Calculated properties

1. MoCo4Pt (F-43m), +1% biaxial strain in the (001) plane: PBEsol E_strain 3.165 meV atom⁻¹, mean biaxial stress (tension positive) 4.290 GPa
2. C28H14Cl2N4 (P-1), +1.5% biaxial strain in the (001) plane: r²SCAN+D3(BJ) E_strain 0.258 meV atom⁻¹, mean biaxial stress (tension positive) 0.248 GPa
3. cubic cobaltous oxide (Fm-3m), -1.6% biaxial strain in the (110) plane: PET-OMat-S (machine-learned potential) (remark: not the ground state) E_strain 4.068 meV atom⁻¹, mean biaxial stress (tension positive) -4.232 GPa
4. Sn2Ge2Si3 (R3m), -1.6% biaxial strain in the (0001) plane: GFN1-xTB (tight binding) E_strain 4.718 meV atom⁻¹, mean biaxial stress (tension positive) -1.818 GPa
5. TiSiC2 (P6_3mc), +0.75% uniaxial strain along [11-20]: MACE-MPA-0 (machine-learned potential) E_strain 0.334 meV atom⁻¹, uniaxial tensile stress (negative in compression) 1.228 GPa
6. Ti3Pd2PtGe2Si (Amm2), +2% uniaxial strain along [001]: PET-OMat-S (machine-learned potential) E_strain 2.858 meV atom⁻¹, uniaxial tensile stress (negative in compression) 2.984 GPa
7. Pd3Ni3GeSi5 (P4mm), -3.6% uniaxial strain along [110], other dimensions held: SevenNet-l3i5 (machine-learned potential) (remark: doubtful: it relaxed to a cell whose proportions differ from the given one's by over 8%) E_strain 14.38 meV atom⁻¹, uniaxial tensile stress (negative in compression) -10.46 GPa
8. BaAg2GeSe3S (Cm), -0.75% biaxial strain in the (010) plane: r2SCAN E_strain 0.731 meV atom⁻¹, mean biaxial stress (tension positive) -0.547 GPa